[r2SCAN] (0001)-oriented Mo2VTi2 surface in R-3m, 4.5 Å thick film: near-Fermi-level density of states (DOS, window half-width ≈ 0.2 eV) = 1.005 states/eV per atom
[r2SCAN] Al5Zn2Ta in C2/m: cell length a = 5.542 Å, unit cell dimension b = 5.432 Å, lattice constant c = 8.605 Å, interaxial angle β in the conventional cell = 102.7 deg
[PBEsol+D3(BJ)] Ga2In2Se3Te in Pm, two-dimensional crystal, 1-layer slab: calculated direct band gap = 1.502 eV
[HSE06] TiLu2MgO6 in P2_1/c: minimum interatomic distance = 1.934 Å